DFT results

With TASK, we obtain for Sc2CrO6 [I-42m] a strong-absorption onset (α = 10 μm⁻¹) of 2.918 eV, an optical reflectivity at a wavelength of 589 nm of 18.89 %, a RI at 589 nm of 2.538, an optical extinction coefficient at a wavelength of 589 nm of 0.000, a RI at 193 nm of 2.107 and an optical extinction coefficient at a wavelength of 193 nm of 0.858. With optB88-vdW, we obtain for InCuNi2 [I4/mmm, no. 139] a minimum optical phonon frequency ω_min at the Γ point (imaginary modes negative) of 134.5 cm^-1. With EAM (force field), we obtain for Cu6PdAg9 [Pm, no. 6] (close pair) an energy change ΔE on forming the pair from isolated defects of -0.084 eV. With mTASK, we obtain for MgAg2SiS4 [I-42m] an electron band mass of 0.32 m_0. With TM, we obtain for YLuO4(010) [Cm, no. 8] (3.6 Å film) (remark: doubtful: it includes the strain energy of another functional's geometry) a specific surface energy of 1.5 J/m^2. With DFT-PBEsol, we obtain for ordered FeGe0.5Si0.5 [P4/mmm, no. 123] a minimum optical phonon frequency ω_min at the Γ point (imaginary modes negative) of 154.3 cm^-1. Calculations on CoAsO4(110) [Imma, no. 74] (8.0 Å film) with DFT (LDA) yield an E_vac − E_CBM of 5.8 eV. Calculations on BiAu3Mg2(101) [P4/mmm, no. 123] (15.8 Å film) with DFT-r2SCAN yield a specific surface energy of 0.9 J/m^2. Calculations on Co8VNbTi6 [I4/mmm, no. 139] with v2-sregTM yield a magnetic moment of 0.6 Bohr magnetons per atom. With HSE12s, we obtain for the (11-20) surface of TaVB4 [P6/mmm] (9.1 Å film) a computed bandgap of 0.0 eV. Calculations on BZrN2Cl(100) [I-4m2, no. 119] (5.9 Å film) with DFT-r2SCAN yield an E_vac − E_CBM of 4.1 eV. Calculations on the (001) surface of WAl [Fd-3m] (10.9 Å film) with r²SCAN+rVV10 yield an E_vac − E_F of 4.1 eV. With PBEsol+SOC, we obtain for cubic perovskite EuCsF3 a N(E) within ~0.4 eV of E_F of 1.095 states/eV per atom, a largest on-site spin moment of 6.588 μ_B and a maximum absolute site-resolved orbital moment m_orb of 0.252 μ_B. Calculations on a neutral Pt vacancy defect (VPt) in PtGe2 [P-1, no. 2] (36-atom cell) with EV93 yield a N(E) within ~0.4 eV of E_F of 0.406 states/eV per atom. With DFT (LDA), we obtain for the (010) surface of Mg6InGa5 [C2/m] (12.9 Å film) an E_vac − E_F of 3.7 eV. With PET-OMat-S (machine-learned potential), we obtain for CsRbK2Ca4Sb4 [I4mm] a v_t (polycrystal) of 1.649 km s⁻¹ and a Debye temperature (elastic) of 158.5 K.